{"compound": "monoclinic HfO2(001) after amination, bearing bridging NH2 at 3.8 nm⁻² and bridging OH at 3.8 nm⁻²", "system": "band of the bend of NH bonded to two Hf and Mo (the lower in wavenumber of 2 such; one mode per cell) at the reacting site after the step N-H* + MoO2Cl2 → N-MoO2Cl* + HCl, A_cell = 1.1 nm²", "method": "rev-vdW-DF2", "remark": "such values missed their lab check in r2SCAN+rVV10; the product may have lower forms", "harmonic vibrational frequency [cm^-1]": 694}
{"compound": "amorphous Ga2O3", "system": "O atom (bonded to 3 Ga at 1.83 to 1.91 Å) (the 3rd highest in coupling of 5 such), quenched structure 5, no defects", "method": "r²SCAN", "remark": "such values missed their lab check; a learned potential made the glass", "nuclear quadrupole coupling constant C_Q of ¹⁷O [MHz]": 6.02, "quadrupolar asymmetry parameter η_Q": 0.27}
{"compound": "amorphous In-Ga-Zn oxide (In:Ga:Zn = 3:2:1)", "system": "In atom (bonded to 6 O; 3.44 Å from the defect) at an O vacancy holding two H (charge 0; as two H on metals; the missing O was bonded to 2 In and 2 Ga; nearest metals Ga at 1.6 Å, Ga at 1.9 Å, In at 2.9 Å, In at 3.4 Å and In at 3.5 Å)", "method": "HSE06 on r²SCAN geometries", "remark": "such values missed their lab check, which had only other elements; a learned potential made the glass; includes a lasting rearrangement of the glass", "nuclear quadrupole interaction constant C_Q(¹¹⁵In) [MHz]": -121}
{"compound": "otherwise H-covered Si(110)", "system": "band of the symmetric C-H stretch of CH3 bonded to Si (mixed with the symmetric C-H stretch of CH3 bonded to Ga; one mode per cell) at the reacting site after the step Ga(CH3)3(g) → Ga(CH3)2* + CH3* (at two bonded surface atoms (bare Si and bare Si)), 1.3 nm² cell", "method": "rev-vdW-DF2", "remark": "the product may have lower forms", "harmonic vibrational frequency [cm^-1]": 2926}
{"compound": "CH3C(CH2)OH_ads on iridium (100)", "method": "rev-vdW-DF2", "ΔZPVE on adsorption [eV]": 0.02, "net adsorbate charge (Bader partitioning of the electron density) [e]": -0.09, "adsorption-induced work function change at a coverage of one adsorbate per 1.19 nm² [eV]": -0.79, "highest harmonic vibrational frequency of the adsorbate [cm^-1]": 3528}
{"compound": "fluorinated rutile SnO2(110), with 9.3 F per nm²", "system": "reaction Sn(dmae)2* + F* + Hdmae(g) → Sn(dmae)3* + HF(g) (dmae = 2-dimethylaminoethoxide) at a top Sn atom (originally bonded to 5 O and 1 F), 1.29 nm² cell", "method": "r²SCAN+rVV10", "remark": "not checked against measurements; a ligand is more a radical than an anion; a state may be metastable; crowded by its periodic images; its electronic state is in doubt; sensitive to the slab's thickness", "reaction energy of ligand uptake [eV]": -0.13}
{"compound": "Al(CH3)3_ads on platinum (111)", "method": "rev-vdW-DF2", "remark": "this method missed its lab check; a bond is so stretched that an adsorbate may be little more than its pieces", "adsorption energy E_ads (negative = bound) [eV]": -2.73, "formation energy referenced to solid Al and gas-phase CH4 and H2 [eV]": -0.72}
{"compound": "a-In–Ga–Zn–O with cation ratio In:Ga:Zn = 2:3:1", "system": "O atom (bonded to 1 In and 2 Ga; to 2 In and 2 Ga without the defect; 2.95 Å from the defect) at an O vacancy (charge +2; the missing O was bonded to 1 In and 2 Ga; nearest metals Ga at 1.9 Å, In at 2.0 Å, Ga at 2.2 Å, In at 2.9 Å and Ga at 3.6 Å)", "method": "r²SCAN", "remark": "such values missed their lab check; a learned potential made the glass; includes a lasting rearrangement of the glass", "nuclear quadrupole coupling constant C_Q of ¹⁷O [MHz]": 4.30, "quadrupolar asymmetry parameter η_Q": 0.70}
{"compound": "bare m-WO3(001) surface", "system": "etch step CCl4(g) → CCl3 (near the surface, with no covalent bond to it) + Cl (on 1 W), where the CCl3 is held as a cation (CCl4 breaking its C-Cl bond), A = 1.08 nm² per surface cell", "method": "RPBE//r²SCAN+rVV10", "remark": "not checked against measurements", "binding energy of the reactant on the surface before reaction (negative if bound) [eV]": 0.54, "reaction energy from the separated reactants to the product [eV]": 1.63}
{"compound": "a-ZrSiO4", "system": "one Ar atom, at one cell's bottleneck, in a ring of 3 Zr, 3 Si and 6 O atoms, centred 0.77 Å from the nearest atom of the undisturbed glass, closest contact Ar to O 2.54 Å", "method": "r²SCAN on r²SCAN+rVV10 geometries", "remark": "not checked against measurements; a learned potential made the glass; bonds of the glass change", "permeation energy barrier ΔE_perm (top of the easiest pathway through the glass, with the free gas as zero) [eV]": 4.17, "diffusion activation energy E_D (maximum along the most favourable pathway through the glass, measured from the most stable site) [eV]": 3.42}
{"compound": "solution-phase exchange [Ge(OH)5]⁻ + C6H5NO2 ⇄ [Ge(C6H4NO2)(OH)4]⁻ + H2O (solvent: water)", "system": "ligand, in any protonation state: picolinate", "method": "ωB97M-V/SMD//B3LYP-D4 with 12 explicit outer waters", "remark": "not checked against measurements, and ωB97M-V/SMD's mean absolute error on binding constants is 2.5 log units", "log10 equilibrium constant (25 °C)": 7.0, "standard Gibbs free energy of reaction at 25 °C [kJ mol⁻¹]": -39.8}
{"compound": "W(110) (clean surface)", "system": "C atom (bonded to H and 2 C, and to W of the surface; C-C 1.50 to 1.52 Å, C-surface W 2.24 Å; one of 2 alike) of intact adsorbed RuCp2, coverage = 0.88/nm2", "method": "r²SCAN ΔSCF on r²SCAN+rVV10 geometries", "remark": "not checked against measurements; partly dissociated, with a bond stretched by over 18%", "E_B(C 1s) + Φ(adsorbate-free surface) − E_B(C 1s, C bonded to H, 2 C and Ru in RuCp2 gas) [eV]": -1.45, "initial-state part of the C 1s shift (relative to C bonded to H, 2 C and Ru in gaseous RuCp2, after adding the adsorbate-free surface's work function) [eV]": 1.25, "final-state (screening) part of the C 1s shift (relative to C bonded to H, 2 C and Ru in gaseous RuCp2, after adding the adsorbate-free surface's work function) [eV]": -2.70}
{"compound": "interstitial H at the Σ5 (310)[001] symmetric tilt grain boundary in fcc Cu", "system": "one H atom per 0.20 nm² of boundary, pulled along its normal at 0 K with the lateral lattice held, 40-site bicrystal 3.6 Å across at its narrowest with boundaries 12 Å apart", "method": "r²SCAN", "remark": "not checked against measurements; usually a few % past an instability", "ideal tensile strength (maximum normal stress) [GPa]": 15.3}
{"compound": "AlN(10-10) (clean surface)", "system": "N atom (in C10H24N3W; bonded to 2 C and W, and to Al of the surface) of reacted W(NtBu)2(NMe2)2 (split into C10H24N3W (on Al and N) and C2H6N (on Al)), coverage = 0.59/nm2", "method": "HSE06 ΔSCF on r²SCAN+rVV10 geometries", "remark": "not checked against measurements; other products may be lower", "ΔBE(N 1s) relative to N coordinated to 2 C and one W in gaseous W(NtBu)2(NMe2)2 [eV]": 0.62}
{"compound": "magnesium oxide (MgO)", "system": "Mg vacancy adjacent to substitutional Ga on the Mg site, charge +1, spin 1, about C2v symmetry, nucleus: O with 5 Mg at 2.14 to 2.23 Å, with the most spin, mean of 2 alike", "method": "HSE", "site-projected net spin of p character (PAW sphere) [electrons]": 0.635}
{"compound": "gas-phase dissociative ionization e⁻ + La(SiMe3)Cl2 → LaCl2⁺ + SiMe3 + 2 e⁻", "method": "B2GP-PLYP-D3(BJ)//ωB97X-D3(BJ)", "remark": "not checked against measurements", "thermochemical threshold at 0 K [eV]": 8.32}
{"compound": "N_O + H near the interface of amorphous HfO2 on amorphous In2O3", "system": "a-In2O3 side of interface 1, d = 0.6 Å", "method": "HSE", "remark": "one site in one model; includes a wider rearrangement of the stack; a lower state of another sort isn't counted; the passivant doesn't stay bonded at the defect; an unsure charge correction; its depth differs with its charge; not checked against measurements", "reaction energy for defect passivation using H2 molecules as source or sink of atoms, Fermi level at the middle of the amorphous In2O3 band gap (exothermic negative) [eV]": -2.14}
{"compound": "Ti2N", "space_group": "P42/mnm", "system": "Cl trapped at a vacancy of Ti, Cl next to 5 Ti and 4 N", "method": "PBEsol on rescaled r²SCAN geometries", "remark": "not checked against measurements; the lowest interstitial has a host atom off its site, which may take a high barrier to reach; in the undisturbed crystal it would dissolve less, bind to vacancies more strongly and perhaps move faster", "E_b of interstitial Cl to the vacancy (no ZPE, E_b > 0 for attraction) [eV]": 2.41, "Cl–vacancy binding energy (relative to interstitial Cl, positive for attraction, with r2SCAN ZPE correction) [eV]": 2.43}
{"compound": "freestanding ZrO2 membrane with (010) faces and 6 cation layers, derived from the polar oIII polymorph (Pca2_1)", "system": "spontaneous polarization along c, 2×1 cell, bare surfaces, co-doped with 1 Al (on Zr) and 1 H (interstitial) per 54 Å², dopants in the subsurface (second) cation plane", "method": "r²SCAN+rVV10", "remark": "this method missed its lab check", "Al segregation energy ΔE_seg (mid-film reference, negative when energetically preferred) [eV per Al]": -0.678}
{"compound": "amorphous InGaZnO4 of low density (4.75 g/cm³)", "system": "O atom (of a hydroxyl; neighbours Ga at 1.81 Å (which has 4 O), Zn at 1.98 Å (4 O); H at 0.966 Å; 0.97 Å from the defect) at interstitial H (charge +1; as a hydroxyl; nearest metals Ga at 2.4 Å, Zn at 2.6 Å, Ga at 3.2 Å, In at 3.2 Å and Ga at 3.4 Å), 1 eV broadening, energy scale calibrated to ZnO's measured peak", "method": "r²SCAN with half a core hole", "remark": "not checked against measurements; a learned potential made the glass; includes a lasting rearrangement of the glass", "O K-edge XANES peak height (absolute cross section, peak 1 of 2) [Mb]": 1.59, "O K-edge XAS peak cross-section (peak 2 of 2) [Mb]": 0.45}
{"compound": "the reaction Ni(CH2CHCH2)(Cp)* → Ni(CH2CHCH)(Cp)* + H* on Al/Ni-terminated NiAl(110) precovered with 22.4 Ni per nm²", "system": "0.94 nm² cell", "method": "RPBE//rev-vdW-DF2", "remark": "the surface itself rearranges; may include the slab's own magnetism; the program warned about an electronic state; an adsorbate's ring lies on the surface, and has nearly left its metal; an adsorbed state may be short-lived; the layer rearranges into a higher form than its reference, and a lower one may exist; only an estimate, as no saddle converged", "forward activation barrier from the adsorbed reactant [eV]": 0.74}
{"compound": "reaction SiHCl3* → SiHCl2* + Cl* on Si-terminated PtSi(011) (axes b < a < c) precovered with 3.8 CH2CHCH2 per nm²", "system": "lateral cell area: 1.58 nm²", "method": "r²SCAN+rVV10//rev-vdW-DF2", "remark": "the same calculation in rev-vdW-DF2 missed its lab check on clean surfaces' barriers; the barrier may be too high, as the path starts above the reactants' lowest state; the layer rearranges into a higher form than its reference, and a lower one may exist; DFT didn't follow the whole path", "forward activation barrier from the adsorbed reactant [eV]": 1.73, "transition-state energy relative to the separately adsorbed products [eV]": 2.55, "transition-state energy referenced to the vapour-phase reactant [eV]": 1.26}
{"compound": "a-SiO2 with a surface fluorine concentration of 4.1 at./nm²", "system": "etch step (*O)2SiF2 + COF2(g) → (*O)SiF3 + *OCOF (COF2 breaking the Si-O back bond; once the site has reacted with 1 HF), Si site with initial bond lengths Si-F 1.56, 1.57 Å and Si-O 1.60, 1.60 Å, breaking the 1.60 Å bond, 1.45 nm² cell", "method": "r²SCAN+rVV10", "remark": "one edge is a state of the slab's back; one patch of a glass that a learned potential made; one site of one small amorphous model; the surface is metastable, as it has a lower form", "energy of the highest occupied state of the initial slab, referenced to vacuum [eV]": -8.84, "lowest unoccupied orbital energy of the initial slab on the absolute vacuum scale [eV]": -2.33}
{"compound": "amorphous In-Ga-Zn oxide (In:Ga:Zn = 1:3:6)", "system": "O atom (bonded to 1 Ga and 3 Zn at 1.88 to 2.11 Å), defect-free, quenched sample 5", "method": "HSE06 on r²SCAN geometries", "remark": "such values missed their lab check; a learned potential made the glass", "nuclear quadrupole coupling constant C_Q of ¹⁷O [MHz]": -1.95}